Calculated properties

According to r²SCAN, ZnBe2Se3 (space group Cc) has a minimum Be–Se interatomic distance of 2.22 Å and a minimum Zn–Se interatomic distance of 2.42 Å.

At the r²SCAN level, ZrMnP (space group Pnma) shows a minimum Mn–P interatomic distance of 2.40 Å and a minimum Zr–P interatomic distance of 2.67 Å.

At the r²SCAN level, Hf6C5O (space group C2/m) shows a minimum Hf–C interatomic distance of 2.25 Å and a minimum Hf–O interatomic distance of 2.36 Å.

At the r2SCAN+rVV10 level, Ba2Ni3 (space group P-3m1) shows a NN Ni–Ni separation of 2.41 Å and a minimum Ba–Ni interatomic distance of 2.74 Å.

According to r²SCAN, Ag2ZnSiSe4 (space group I-4) has a minimum Si–Se interatomic distance of 2.29 Å, a minimum Zn–Se interatomic distance of 2.45 Å and a minimum Ag–Se interatomic distance of 2.64 Å.

According to r²SCAN, Sc6FeTe2 (space group P-62m) has a minimum Sc–Fe interatomic distance of 2.65 Å and a minimum Sc–Te interatomic distance of 3.02 Å.

According to r2SCAN+rVV10, AlS (space group C2/m) has a minimum Al–S interatomic distance of 2.31 Å.

At the r2SCAN+U level, SnVO4 (space group Cmmm) shows a minimum V–O interatomic distance of 1.89 Å and a minimum Sn–O interatomic distance of 2.05 Å.

At the r2SCAN+rVV10 level, IrVSe4 (space group Cm) shows a minimum V–Se interatomic distance of 2.33 Å and a minimum Ir–Se interatomic distance of 2.47 Å.

According to r2SCAN+rVV10, AuBrCl (space group P21/c) has a minimum Au–Cl interatomic distance of 2.41 Å and a minimum Au–Br interatomic distance of 2.53 Å.

At the r²SCAN level, rock salt CaO shows a minimum Ca–O interatomic distance of 2.40 Å.

At the r2SCAN+rVV10 level, HgCdSeS (space group R3m) shows a minimum Hg–S interatomic distance of 2.55 Å, a minimum Cd–S interatomic distance of 2.56 Å and a minimum Hg–Se interatomic distance of 2.64 Å.

At the r²SCAN level, ThCr2Si2-type BaCo2As2 shows a minimum Co–As interatomic distance of 2.32 Å and a minimum Ba–As interatomic distance of 3.40 Å.

According to r²SCAN, Ti2Cu (space group I4/mmm) has a minimum Ti–Cu interatomic distance of 2.69 Å.

At the r²SCAN level, CuPt-ordered GaAs0.5P0.5 shows a minimum Ga–P interatomic distance of 2.36 Å and a minimum Ga–As interatomic distance of 2.42 Å.

At the r²SCAN level, GdAlO3 (space group R-3c) shows a minimum Al–O interatomic distance of 1.89 Å and a minimum Gd–O interatomic distance of 2.30 Å.

At the r²SCAN level, monoclinic Nb6C5 shows a minimum Nb–C interatomic distance of 2.11 Å.

At the r²SCAN level, Zr2Ru3Si4 (space group C2/c) shows a minimum Ru–Si interatomic distance of 2.35 Å and a minimum Zr–Si interatomic distance of 2.70 Å.

According to r²SCAN, Sc3MnGa3Ge2 (space group P-62m) has a minimum Mn–Ga interatomic distance of 2.56 Å, a minimum Ga–Ge interatomic distance of 2.61 Å and a minimum Sc–Mn interatomic distance of 2.80 Å.

At the r2SCAN+rVV10 level, C8H6Cl2HgN4 (space group P2/c) shows a minimum C–H interatomic distance of 1.08 Å, a minimum C–N interatomic distance of 1.33 Å, a NN C–C separation of 1.39 Å, a minimum Hg–N interatomic distance of 2.45 Å and a minimum Hg–Cl interatomic distance of 2.61 Å.

According to r²SCAN, LiInMo3O8 (space group P3m1) has a minimum Li–O interatomic distance of 1.81 Å, a minimum Mo–O interatomic distance of 1.96 Å and a minimum In–O interatomic distance of 2.15 Å.

At the r²SCAN level, TiNbN2 (space group P4/mmm) shows a minimum Nb–N interatomic distance of 2.16 Å and a minimum Ti–N interatomic distance of 2.16 Å.

At the r²SCAN level, La2CrN4 (space group Pnma) shows a minimum Cr–N interatomic distance of 1.71 Å and a minimum La–N interatomic distance of 2.46 Å.

At the r²SCAN level, AgCuGa2O4 (space group P-6m2) shows a minimum Cu–O interatomic distance of 1.85 Å, a minimum Ga–O interatomic distance of 1.99 Å and a minimum Ag–O interatomic distance of 2.10 Å.

At the r2SCAN+rVV10 level, KHg2RuBr8 (space group P-1) shows a minimum Ru–Br interatomic distance of 2.49 Å, a minimum Hg–Br interatomic distance of 2.60 Å and a minimum K–Br interatomic distance of 3.16 Å.

At the r2SCAN+rVV10 level, Ca6CuN (space group C2/m) shows a minimum Ca–N interatomic distance of 2.42 Å and a minimum Ca–Cu interatomic distance of 2.86 Å.

At the r²SCAN level, CuPt2S4 (space group P2/m) shows a minimum Cu–S interatomic distance of 2.28 Å and a minimum Pt–S interatomic distance of 2.33 Å.

According to r²SCAN, LaFe2AsN (space group Cmcm) has a minimum Fe–N interatomic distance of 1.92 Å, a minimum Fe–As interatomic distance of 2.45 Å and a minimum La–N interatomic distance of 2.67 Å.

At the r2SCAN+rVV10 level, ScAsS3 (space group Pnma) shows a minimum As–S interatomic distance of 2.29 Å and a minimum Sc–S interatomic distance of 2.50 Å.

According to r2SCAN+rVV10, Sb2Te3 (space group C2/m) has a minimum Sb–Te interatomic distance of 2.83 Å.

At the r²SCAN level, MnSc2Se4 (space group Fd-3m) shows a minimum Mn–Se interatomic distance of 2.53 Å and a minimum Sc–Se interatomic distance of 2.71 Å.

According to r2SCAN+rVV10, BiSb3Te6 (space group P21/m) has a minimum Sb–Te interatomic distance of 2.82 Å and a minimum Bi–Te interatomic distance of 3.01 Å.